First-principles data

1. Nd5Mg41 [I4/m]: r2SCAN nearest neighbours (Mg–Mg) 2.86 Å, nearest neighbours (Nd–Mg) 3.40 Å
2. La2TaPt4Ge3 [P-4m2]: r2SCAN nearest neighbours (Pt–Ge) 2.50 Å, nearest neighbours (Ta–Pt) 2.58 Å, nearest neighbours (La–Ge) 3.31 Å
3. Sc4PdZnGa2 [R-3m]: r2SCAN nearest neighbours (Sc–Pd) 2.85 Å, nearest neighbours (Sc–Ga) 2.86 Å, nearest neighbours (Sc–Zn) 2.89 Å
4. YAlO2S [P4mm]: r2SCAN nearest neighbours (Al–O) 1.90 Å, nearest neighbours (Y–O) 2.27 Å, nearest neighbours (Al–S) 2.28 Å
5. EuCrO4(OH) [P21/c]: r2SCAN nearest neighbours (O–H) 0.97 Å, nearest neighbours (Cr–O) 1.62 Å, nearest neighbours (Eu–O) 2.30 Å
6. Cd3GeO5 [P4/nmm]: r2SCAN nearest neighbours (Ge–O) 1.75 Å, nearest neighbours (Cd–O) 2.13 Å
7. HgPtBr5 [C2/c]: r2SCAN+rVV10 nearest neighbours (Pt–Br) 2.45 Å, nearest neighbours (Hg–Br) 2.70 Å
8. La8SiBi5 [I-4]: r2SCAN+rVV10 nearest neighbours (La–Si) 3.05 Å, nearest neighbours (La–Bi) 3.25 Å